Calculated properties

r²SCAN predicts that ZnLaPt (space group #129) has a cell volume per atom of 21.9 A^3/atom.
mBEEF gives FrBiBr6 (space group R-3) (+0.75% biaxial strain in the (11-20) plane) a cell volume per atom of 40.2 A^3/atom.